Simulation summary

* Cd5HgSe3Te3 (P3m1), S substituting for Se (site 1 of 3), 1 in 9: r2SCAN lattice constant a 4.486 Å, lattice constant c 21.99 Å, mean distance from the doped site to its 4 nearest neighbours 2.605 Å, change in volume per atom -0.668 %